## atomic chlorine on the ruthenium (0001) surface with all fcc hollow sites occupied by hydrogen, coverage 0.99 per nm²
RPBE results
remark: not checked against measurements
adsorption energy (negative if bound): -1.87 eV
ΔE_ads relative to ½ Cl2(g): -0.57 eV

## scandium trialuminide (Al3Sc) in Pm-3m, manganese diffusing by the vacancy mechanism, on Al's site, paired with a vacancy of Al
optB86b-vdW on r2SCAN geometries results
magnetic moment of Mn in the lowest-energy state: 2.83 Bohr magnetons

## Ga-substituted 3C-SiC (F-43m, 1.56% of the Si sublattice, dopant concentration 7.6×10²⁰ cm⁻³), periodic array of neutral dopants, at the undoped r2SCAN lattice, no spin-orbit coupling
LAK on r2SCAN geometries results
remark: not checked against measurements
ΔEV on doping (host-core aligned): 0.116 eV
Bloch spectral weight of the VB edge: 79 %
proportion of the VBM wavefunction residing on Ga: 4.8 %
doping-induced conduction band edge shift (aligned at the host cores): 0.052 eV
fraction of spectral weight preserved at the conduction band edge: 99 %
Ga share of the CB edge: 0.9 %

## a-SiO2 with CH3 bonded to surface Si at 4.1 groups/nm², O atom (in C2H4O2; bonded to C, and to Si of the surface) of reacted acetic acid (turned into C3H7O2 (with CH3 from the slab, on Si)), coverage 0.69 per nm²
r2SCAN on r2SCAN+rVV10 geometries results
remark: one small patch, and a learned potential made the glass; other products may be lower
ground-state partial charge on O from Bader analysis: -1.40 e
final-state partial charge on O from Bader analysis, including the charge of the core hole: -0.79 e
number of electrons gained by the adsorbate on core-hole formation from Bader analysis, which overestimates the charge transfer: 0.36

## LN (LiNbO3) in R3c, LiNbO3-type structure, in tension along [10-10], other stresses relaxed
RPBE results
true axial stress σt under 1% tensile strain: 1.19 GPa
true axial stress σt under 2.5% tensile strain: 2.59 GPa
true axial stress σt under 3.8% tensile strain: 3.53 GPa
true axial stress σt under 4.4% tensile strain: 3.85 GPa
true axial stress σt under 5% tensile strain: 4.07 GPa
true axial stress σt under 5.3% tensile strain: 4.10 GPa

## gaseous TiCp⁺, triplet, cation of: (cyclopentadienyl)titanium
ωB97X-D3(BJ) results
center-to-ligand d_min(Ti–C): 2.259 Å
longest center-to-ligand Ti–C distance: 2.321 Å

## oxygen in-diffusion at the Al-terminated (001) surface of θ-CuAl2, 1.4 O atoms/nm², from its most stable site up to 2.15 Å deep to that 2.15 to 5 Å deep
BEEF-vdW on rescaled rev-vdW-DF2 geometries results
remark: not checked against measurements
overall electronic energy barrier (w/o ZPVE): 1.09 eV

## amorphous indium gallium zinc oxide with an atomic ratio of In:Ga:Zn = 2:1:1, O atom (neighbours Ga at 1.87 Å (which has 5 O), Ga at 1.89 Å (4 O), In at 2.12 Å (5 O)), defect-free, quenched sample 2
HSE06 ΔSCF on r2SCAN geometries results
remark: not checked against measurements; a learned potential made the glass
O 1s chemical shift in binding energy, referenced to the average of all O sites in the defect-free film: 0.27 eV